DFT results

According to r2SCAN, ScN [Fm-3m] ((110)[1-10] shear loading, all other σij = 0) has a length of the most stretched Sc–N bond at 0% shear strain of 2.249 Å, a length of the most stretched Sc–N bond at 1.4% shear strain of 2.265 Å and a length of the most stretched Sc–N bond at 3.5% shear strain of 2.291 Å.